InP in F-43m, P vacancy at the In core of the 90° Shockley partial, Burgers vector 1/6⟨112⟩, line along ⟨110⟩, glide plane (111), core structure: glide set, with the double-period reconstruction, one defect per 16.7 Å of line by DFT-r2SCAN -> distance of the lowest-energy site from the dislocation core centre, charge state +1 0.6 angstrom, excess Voronoi volume of its most stable site in the clean dislocation core, for charge state +1 0.6 %
cubic SiC in F-43m, vacant C site at the C-core 90° Shockley partial dislocation, Burgers vector 1/6⟨112⟩, line along ⟨110⟩, glide plane (111), core structure: glide set, with the double-period reconstruction, one defect per 12.3 Å of line by DFT-r2SCAN -> distance of the lowest-energy site from the dislocation core centre, charge state 0 0.7 angstrom, excess Voronoi volume of its most stable site in the clean dislocation core, for charge state 0 -5.6 %
cubic Ta in Im-3m, Ta vacancy at the ⟨100⟩ edge dislocation, b = ⟨100⟩, line direction ⟨011⟩, slip plane (011), defect spacing of 9.3 Å along the line by DFT-PBEsol -> distance from the dislocation core center to the most stable site 1.4 angstrom